crystal; space group; system; method; remark; result
MgSiO₃; C2/m; Ga atom occupying a Mg lattice site, on 1 of 6 sublattice sites; SevenNet-l3i5 (machine-learned potential); doubtful: it relaxed to a cell whose proportions differ from the given one's by over 8%; substitution energy 3.38 eV
V₂O₅; Pnma; neutral O-site vacancy (site 1 of 4), 28-atom supercell, O-rich conditions; r2SCAN; doubtful: it includes the strain energy of another functional's geometry; formation energy 2.05 eV